Simulation summary

a single Zr adatom at a close-packed step of Ag(100) was studied in DFT-PBEsol (remark: the same calculation in r2SCAN+rVV10 missed its lab check on metal adatoms; the adatom is metastable, as it's lower once it enters or rearranges the surface; functionals disagree on its spin), where its step-foot adsorption energy, E$_{ads}$ = E(slab+atom) − E(slab) − E(atom) equals -4.842 eV.
Within RPBE, one Sb adatom at the A step of Ni(111), the step with a square microfacet (remark: not checked against measurements) is found to have a step-foot adsorption energy, E$_{ads}$ = E(slab+atom) − E(slab) − E(atom) of -4.228 eV.
an isolated Nb atom adsorbed at the B-type ledge of Ru(0001) (triangular microfacet geometry) was studied in r2SCAN+rVV10 (remark: this method missed its lab check on metal adatoms; the slab's magnetism may be an artefact), where its step-foot adsorption energy, E$_{ads}$ = E(slab+atom) − E(slab) − E(atom) equals -7.312 eV.
Within r2SCAN+rVV10, one Zn adatom at the A step of Au(111), the step with a square microfacet (remark: this method missed its lab check on metal adatoms) is found to have a step-foot adsorption energy, E$_{ads}$ = E(slab+atom) − E(slab) − E(atom) of -2.191 eV.
Within r2SCAN+rVV10, one In adatom at the A step of Al(111), the step with a square microfacet (remark: this method missed its lab check on metal adatoms) is found to have a step-foot adsorption energy, E$_{ads}$ = E(slab+atom) − E(slab) − E(atom) of -2.975 eV.